compound & space group & system & functional & remark & result \\
\hline
ordered Ga$_{0.5}$Al$_{0.5}$Te & - & Ga$_\text{Te}$[0] center (next to 3 Ga) in a sheet, under -0.8% of biaxial strain in its plane, 36-atom cell & optB88-vdW & doubtful & electron work function 4.67 eV \\
NaBiS2 & R-3m & (11-20) surface, 8.0 Å film & MACE-MPA-0+D3(BJ) (machine-learned potential) & - & surface energy σ 0.65 J m⁻² \\